DFT results

fluorinated monoclinic HfO2(001), with 7.6 bridging F per nm², C atom (bonded to 3 F and C; C-F 1.33 to 1.37 Å, C-C 1.52 Å) of intact adsorbed hexafluoroacetylacetone (enol), coverage 0.95 per nm²
functional: HSE06 ΔSCF on r2SCAN+rVV10 geometries
remark: not checked against measurements; one of several forms of this termination; the surface is metastable, as it has a lower form; at best metastable, as a reacted form is lower
core-level C 1s binding-energy shift (relative to C bonded to 3 F and C in gaseous Hhfac, 1.32, 1.34, 1.35 and 1.54 Å from its heavy neighbours): -1.13 eV

α-cristobalite SiO2(101) with 4.9 single silanols per nm², C atom (in C12H15Hf; bonded to H, 2 C and Hf; one of 8 alike) of the adsorbed product of the step O-Hf(MeCp)2(OMe)* → O-HfH(MeCp)2* + H2C=O (earlier: Hf(MeCp)2Me(OMe) binds at O-H and loses Me as CH4), coverage 0.61 per nm²
functional: PBEsol ΔSCF on r2SCAN+rVV10 geometries
remark: not checked against measurements; the product may have lower forms
core-level C 1s binding-energy shift (relative to C bonded to H, 2 C and Hf in gaseous Hf(MeCp)2Me(OMe), a mean over 4 such atoms): 0.40 eV

hydroxylated monoclinic ZrO2(-111), with 4.5 bridging OH per nm², C atom (in C7H12NZr; bonded to H, 2 C and Zr; one of 5 alike) of the adsorbed product of the step O-Zr(C5H5)(NMe2)2* → O-ZrH(C5H5)(NMe2)* + MeN=CH2 (earlier: ZrCp(NMe2)3 binds at O-H and loses NMe2 as HNMe2), coverage 0.75 per nm²
functional: HSE06 ΔSCF on r2SCAN+rVV10 geometries
remark: not checked against measurements; the product may have lower forms
core-level C 1s binding-energy shift (relative to C bonded to H, 2 C and Zr in gaseous ZrCp(NMe2)3): -0.57 eV

bare β-Si3N4(0001), C atom (in C10H29N5Ta; bonded to 3 H and N; C-N 1.51 Å; one of 2 alike) of reacted Ta(NMe2)5 (split into C8H23N4Ta (on N and Si), H (on N) and C2H6N (on Si)), coverage 0.67 per nm²
functional: HSE06 ΔSCF on r2SCAN+rVV10 geometries
remark: not checked against measurements; the surface is metastable, as it has a lower form; other products may be lower
core-level C 1s binding-energy shift (relative to C bonded to 3 H and N in gaseous Ta(NMe2)5): -0.30 eV

chlorine-terminated silicon (111) with one chlorine atom on each outermost silicon atom, C atom (in C4H10AlO; bonded to 3 H and C; one of 2 alike) of reacted AlMe2(OiPr) (split into C4H10AlClO (with Cl from the slab, with no bond to the surface) and CH3 (on Si)), coverage 0.87 per nm²
functional: PBEsol ΔSCF on r2SCAN+rVV10 geometries
remark: not checked against measurements; other products may be lower
core-level C 1s binding-energy shift (relative to C bonded to 3 H and C in gaseous AlMe2(OiPr)): -0.75 eV

Ru(0001) with 1 ML of H in fcc sites, C atom (in a molecule with no bond to the surface; bonded to 3 H and C; one of 3 alike) of intact adsorbed GaEt3, coverage 0.99 per nm²
functional: PBEsol ΔSCF on r2SCAN+rVV10 geometries
remark: not checked against measurements
core-level C 1s binding-energy shift (relative to C bonded to 3 H and C in gaseous GaEt3, after adding the adsorbate-free surface's work function): -1.45 eV

amorphous Al2O3 surface with OH at an areal density of 7.2 nm⁻², C atom (bonded to H and 2 C; one of 5 alike) of intact adsorbed aniline, coverage 0.90 per nm²
functional: HSE06 ΔSCF on r2SCAN+rVV10 geometries
remark: not checked against measurements; one small patch, and a learned potential made the glass; the surface is metastable, as it has a lower form
core-level C 1s binding-energy shift (relative to C bonded to H and 2 C in gaseous aniline, a mean over 5 such atoms): 0.29 eV